Calculated properties

Q: What does HSE06 hybrid DFT give for orthorhombic NbRuRhCu (Pmmm) (in the NbRuNiCu lattice)?
A: The calculated electronic band gap is 0.00 eV.